Calculated properties

Compound & Case & Theory & Remark & Reaction energy relative to isolated adsorbed species, without coadsorbate interactions [eV] \\
\hline
O-assisted acetylacetonate decomposition (acac* + O* → CH3C(O)CHC(CH2)O* + OH*) on Mo(111) & acac: acetylacetonate & optB88-vdW//rev-vdW-DF2 & not checked against measurements & 0.22 \\
reaction Ru(C2H5)Cp(CO)* → RuCp(CO)* + C2H5* on Ru(10-11) & - & r2SCAN+rVV10//rev-vdW-DF2 & this method puts whole depositions too far uphill; a bond is so stretched that an adsorbate may be little more than its pieces & -0.46 \\